Computed values

| Formula | Space group | Case | Method | V/N [Å^3/atom] |
|---|---|---|---|---|
| ZrReSi | P-62m | - | GGA-PBEsol | 15.7 |
| zinc-blende MgSe | - | - | r²SCAN+D3(BJ) | 25.9 |
| V8Pt | I4/mmm | - | r²SCAN+SOC | 13.4 |
| In4AlAs2Sb3 | Cm | - | HSE | 31.0 |
| tetragonal ordered Mg0.5Zn0.5PbAs2 | I-4 | - | vdW-DF2 | 31.5 |
| trigonal magnesium cadmium mercury telluride (MgCdHg4Te6) | P3m1 | under biaxial strain of +1% in the (0001) plane | GGA-PBEsol | 34.7 |
| CuAu2In | P4/mmm | - | PET-OMat-S (machine-learned potential) | 17.5 |
| monoclinic lanthanum selenide (LaSe2) | P2_1/c | - | PBEsol+D3(BJ) | 24.1 |